With HSE06 on r2SCAN geometries, we obtain for a Zn atom (bonded to 4 O; 3.43 Å from the defect) at an O vacancy (charge 0; the missing O was bonded to 1 In and 2 Zn; nearest metals Zn at 1.6 Å, Zn at 1.6 Å, In at 1.9 Å, Zn at 3.3 Å and Zn at 3.4 Å) in amorphous In-Zn oxide (In:Zn = 1:2) (remark: such values missed their lab check; a learned potential made the glass) a ⁶⁷Zn C_Q of -17.2 MHz.

Calculations on a Zn atom (bonded to 4 O at 1.97 to 2.08 Å) in a-GaZnO (Ga:Zn = 1:1) (defect-free, quenched sample 7) with r2SCAN with semicore states (remark: such values missed their lab check; a learned potential made the glass) yield a ⁶⁷Zn C_Q of 26.9 MHz.

Calculations on a Zn atom (bonded to 4 O at 1.89 to 2.03 Å) in amorphous Ga-Zn oxide (Ga:Zn = 1:2) (defect-free, quenched sample 6) with LAK on r2SCAN geometries (remark: such values missed their lab check; a learned potential made the glass) yield a ⁶⁷Zn C_Q of 19.0 MHz.

Calculations on a Zn atom (bonded to 5 O; 2.60 Å from the defect) at interstitial H (charge -1; as a hydroxyl; nearest metals Zn at 2.5 Å, Ga at 2.5 Å, Zn at 2.6 Å, Ga at 2.7 Å and Zn at 2.8 Å) in amorphous In-Ga-Zn-O (In:Ga:Zn = 1:1:2) with HSE06 on r2SCAN geometries (remark: such values missed their lab check; a learned potential made the glass; metals trap two of the electrons, and in HSE06 such forms are almost never as stable as charge +1; includes a lasting rearrangement of the glass; the sign means little, as η is near 1) yield a ⁶⁷Zn C_Q of -24.0 MHz.